DFT results

EAM (force field) run on Co₂Pt₂PdNi in C2/m, P = 6 GPa finished: V/N = 12.5 Å³/atom
LAK run on MgZn3S4 in Pm (remark: doubtful: it includes the strain energy of another functional's geometry) finished: enthalpy of formation = -1.25 eV/atom